Calculated properties

crystal	symmetry	system	functional	remark	result
Y$_{2}$PdCuAl$_{4}$	Amm2, No. 38	-	r2SCAN	-	density of states N(E) averaged over approximately E$_{F}$ ± 0.4 eV 0.306 states/eV per atom
MnB	Cmcm	Re substituting for Mn, 1 in 12	HSE06	-	density of states N(E) averaged over approximately E$_{F}$ ± 0.4 eV 0.265 states/eV per atom; spin polarization near the Fermi level -25.10 %; total spin magnetic moment of the cell 33.72 μ_B; highest spin magnetic moment among all atomic sites 3.329 μ_B
Nb$_{2}$CoNi$_{3}$	P6$_{3}$/mmc, No. 194	substitutional Ru on the Co site, 1 in 6	PBEsol	-	density of states N(E) averaged over approximately E$_{F}$ ± 0.4 eV 1.372 states/eV per atom; spin polarization near the Fermi level -0.39 %; highest spin magnetic moment among all atomic sites 0.602 μ_B
L12 PtNi$_{3}$	Pm$\bar{3}$m, No. 221	substitutional Mn on the Ni site, 1 in 24	HSE12s	doubtful: the cell isn't fully relaxed	density of states N(E) averaged over approximately E$_{F}$ ± 0.4 eV 0.281 states/eV per atom; spin polarization near the Fermi level -39.02 %; total spin magnetic moment of the cell 29.12 μ_B; highest spin magnetic moment among all atomic sites 4.455 μ_B
V$_{2}$MoB$_{6}$	P6/mmm, No. 191	substitutional Ti on the vanadium site, 1 in 6	HSEsol	-	density of states N(E) averaged over approximately E$_{F}$ ± 0.4 eV 0.288 states/eV per atom
In$_{2}$AlN$_{2}$As	Imm2, No. 44	neutral F in an interstitial position, 30-atom cell	r2SCAN+SOC	-	density of states N(E) averaged over approximately E$_{F}$ ± 0.4 eV 0.086 states/eV per atom
ThFe$_{2}$Si$_{2}$	I4/mmm, No. 139	neutral antisite Fe on the Th sublattice, 25-atom cell	PBEsol	-	density of states N(E) averaged over approximately E$_{F}$ ± 0.4 eV 0.834 states/eV per atom; spin polarization near the Fermi level -6.31 %; total spin magnetic moment of the cell 2.798 μ_B; highest spin magnetic moment among all atomic sites 2.920 μ_B
Nb$_{2}$W$_{2}$CN$_{3}$	P3m1, No. 156	substitutional Ti on the Nb site (site 1 of 4), 25% Ti	PBEsol	-	density of states N(E) averaged over approximately E$_{F}$ ± 0.4 eV 0.244 states/eV per atom
HfPd$_{8}$Al$_{2}$	Immm, No. 71	-	HISS	-	density of states N(E) averaged over approximately E$_{F}$ ± 0.4 eV 0.246 states/eV per atom
IrPd$_{3}$As$_{8}$	R$\bar{3}$, No. 148	substitutional Sb on the As site (next to 1 As and 3 Pd), 1 in 16	N12	-	density of states N(E) averaged over approximately E$_{F}$ ± 0.4 eV 0.333 states/eV per atom
Mn3Co4Pt	P-4m2	Ir substituting for Co (site 2 of 3), 1 in 16	r2SCAN	doubtful: the cells may be in different spin or electronic states, so their differences needn't come from the stated change	density of states N(E) averaged over approximately E$_{F}$ ± 0.4 eV 0.628 states/eV per atom; spin polarization near the Fermi level -39.79 %; total spin magnetic moment of the cell 32.25 μ_B
MgPt$_{5}$Ga	P4/mmm, No. 123	-	N12	-	density of states N(E) averaged over approximately E$_{F}$ ± 0.4 eV 0.760 states/eV per atom
Fr$_{2}$CuF$_{5}$	P4/mmm, No. 123	neutral F vacancy (5-fold site), 32-atom cell	HSE06	-	density of states N(E) averaged over approximately E$_{F}$ ± 0.4 eV 0.014 states/eV per atom; total spin magnetic moment of the cell 7 μ_B; highest spin magnetic moment among all atomic sites 1.276 μ_B
Nb14PtSn	Cmmm	neutral Sn-on-Nb antisite (site 5 of 6), 32-atom cell	LDA	-	density of states N(E) averaged over approximately E$_{F}$ ± 0.4 eV 0.937 states/eV per atom
YPt$_{2}$Cu	I4/mmm, No. 139	substitutional Ta on the Y site, 1 in 8	HISS	-	density of states N(E) averaged over approximately E$_{F}$ ± 0.4 eV 0.253 states/eV per atom
Ti$_{3}$Ni	Pm$\bar{3}$n, No. 223	substitutional Zn on the Ni site, 1 in 8	BEEF-vdW	-	density of states N(E) averaged over approximately E$_{F}$ ± 0.4 eV 1.376 states/eV per atom
Y$_{3}$NiIn$_{5}$	P31m, No. 157	neutral In vacancy (12-fold site), 27-atom cell	HSE06	-	density of states N(E) averaged over approximately E$_{F}$ ± 0.4 eV 0.333 states/eV per atom
NiCuS$_{4}$	C2/c, No. 15	-	HISS	-	density of states N(E) averaged over approximately E$_{F}$ ± 0.4 eV 0.320 states/eV per atom
Nb$_{3}$WRh$_{4}$Ni$_{8}$	I4/mmm, No. 139	-	LDA	-	density of states N(E) averaged over approximately E$_{F}$ ± 0.4 eV 0.826 states/eV per atom
HfRhPdSn	F$\bar{4}$3m, No. 216	neutral Hf vacancy, 32-atom cell	rev-vdW-DF2	-	density of states N(E) averaged over approximately E$_{F}$ ± 0.4 eV 0.623 states/eV per atom
MgY2N	P63/mmc	-	PBEsol	-	density of states N(E) averaged over approximately E$_{F}$ ± 0.4 eV 0.850 states/eV per atom
IrNi$_{3}$Si$_{2}$	Pmc2$_{1}$, No. 26	neutral Ir vacancy, 24-atom cell	LDA	-	density of states N(E) averaged over approximately E$_{F}$ ± 0.4 eV 0.326 states/eV per atom
Ag6ZnGa	P4/mmm	neutral Zn vacancy, 32-atom cell	SOGGA	-	density of states N(E) averaged over approximately E$_{F}$ ± 0.4 eV 0.302 states/eV per atom
Fe$_{5}$Sn$_{7}$	I4mm, No. 107	-	r2SCAN	-	density of states N(E) averaged over approximately E$_{F}$ ± 0.4 eV 0.517 states/eV per atom; spin polarization near the Fermi level -17.57 %; highest spin magnetic moment among all atomic sites 2.692 μ_B
VTaO$_{4}$	P2$_{1}$/c, No. 14	-	PBEsol	-	density of states N(E) averaged over approximately E$_{F}$ ± 0.4 eV 0.374 states/eV per atom; spin polarization near the Fermi level 92.57 %; highest spin magnetic moment among all atomic sites 1.511 μ_B
Li3LaNb4O12	Im-3	Bi substituting for Nb, 1 in 8	vdW-DF-C09	-	density of states N(E) averaged over approximately E$_{F}$ ± 0.4 eV 0.113 states/eV per atom
Sc$_{4}$InN$_{3}$	P6$_{3}$/mmc, No. 194	substitutional Ta on the Sc site (3-fold site), 1 in 24	vdW-DF2	-	density of states N(E) averaged over approximately E$_{F}$ ± 0.4 eV 0.276 states/eV per atom
SnCuAg$_2$Se$_4$	I-4, #82	Au$_{Cu}$, 1 in 4	r2SCAN+rVV10	-	density of states N(E) averaged over approximately E$_{F}$ ± 0.4 eV 0.533 states/eV per atom
Y$_{2}$IrGa$_{3}$	P6$_{3}$/mmc, No. 194	-	PBEsol	-	density of states N(E) averaged over approximately E$_{F}$ ± 0.4 eV 0.528 states/eV per atom; G$_{VRH}$ 73.74 GPa; Young's modulus (Voigt–Reuss–Hill average) 182.3 GPa; C11 185.8 GPa; C12 62.84 GPa; C13 76.14 GPa
Sn$_{6}$InGe$_{23}$C$_{6}$	Cm, No. 8	-	HSE03	-	density of states N(E) averaged over approximately E$_{F}$ ± 0.4 eV 0.092 states/eV per atom
Ru$_{3}$CoNi$_{2}$Al$_{6}$	Amm2, No. 38	substitutional Pd on the Ru site (next to 8 Al, 2 Co, 1 Ni and 3 Ru), 1 in 6	HSE06	-	density of states N(E) averaged over approximately E$_{F}$ ± 0.4 eV 0.202 states/eV per atom
Ba$_{4}$BiP	P4/mmm, No. 123	neutral Bi vacancy, 24-atom cell	HSE06	-	density of states N(E) averaged over approximately E$_{F}$ ± 0.4 eV 0.618 states/eV per atom